Simulation summary

formula & case & theory & remark & result \\
\hline
stepped Rh(211) with one top-plane Rh atom replaced by Br & Br relaxes off the site & rev-vdW-DF2 & this method missed its lab check on pure metals & ΔE for host + HBr(g) → host with Br replacing one Rh + ½ H2(g) + Rh(s) -1.56 eV; energy of segregation from the corresponding site 4.5 Å deep to this site (negative if favorable) -4.74 eV \\
(0001) face of ruthenium with one oxygen atom incorporated substitutionally in its first atomic layer & O relaxes off the site & rev-vdW-DF2 & this method missed its lab check on pure metals & energy to replace one ruthenium atom with oxygen, using gaseous H2O minus H2 as the source and solid ruthenium as the sink 0.97 eV; energy of segregation from the corresponding site 4.2 Å deep to this site (negative if favorable) -2.81 eV \\
P substituting for one Si atom at a depth of 2.5 Å in Ni/Si-terminated NiSi(111) & axes b < a < c & RPBE on rescaled rev-vdW-DF2 geometries & the same calculation in rev-vdW-DF2 missed its lab check on pure metals & substitution energy of P for Si (P referenced to gas-phase PH3 minus 3/2 H2, Si to solid Si) 0.28 eV; energy of segregation from the corresponding site 4.9 Å deep to this site (negative if favorable) -0.05 eV \\
Ge in place of one Mo atom 5.0 Å below the Si-terminated tetragonal MoSi2(112) surface & - & RPBE on rescaled rev-vdW-DF2 geometries & the same calculation in rev-vdW-DF2 missed its lab check on pure metals & substitutional energy of Ge at the Mo site (μ_Ge and μ_Mo from the pure solids) 4.43 eV \\
Nb in place of one Co atom 3.8 Å below the Si-terminated CoSi2(111) surface & Nb relaxes off the site & rev-vdW-DF2 & this method missed its lab check on pure metals; the thin clean slab is slightly more stable with its upper planes slid & Nb_Co defect formation energy (μ_Nb from solid Nb, μ_Co from ferromagnetic bulk Co) 2.09 eV \\
Si_Mo defect 1.4 Å below the Mo(100) surface & - & BEEF-vdW on rescaled rev-vdW-DF2 geometries & the same calculation in rev-vdW-DF2 missed its lab check on pure metals & substitutional energy of Si at the Mo site (μ_Si and μ_Mo from the pure solids) -0.22 eV; energy of segregation from the corresponding site 4.6 Å deep to this site (negative if favorable) -0.13 eV \\
(100) face of iridium with one tungsten atom incorporated substitutionally in its first atomic layer & - & BEEF-vdW on rescaled rev-vdW-DF2 geometries & the same calculation in rev-vdW-DF2 missed its lab check on pure metals; the real surface reconstructs, unlike this one & substitutional energy of W at the Ir site (μ_W and μ_Ir from the pure solids) -0.15 eV; energy of segregation from the corresponding site 3.8 Å deep to this site (negative if favorable) 0.76 eV \\
N substituting for one Ti atom 1.3 Å beneath the Si-terminated (021) surface of C49-TiSi2 & axes a < c < b, N relaxes off the site & r2SCAN+rVV10 on rescaled rev-vdW-DF2 geometries & the same calculation in rev-vdW-DF2 missed its lab check on pure metals; the real surface would probably be partly covered by its own adatoms; a host atom moved far off its site & substitution energy of N for Ti (N referenced to gas-phase NH3 minus 3/2 H2, Ti to solid Ti) 2.72 eV; energy of segregation from the corresponding site 4.5 Å deep to this site (negative if favorable) -1.29 eV \\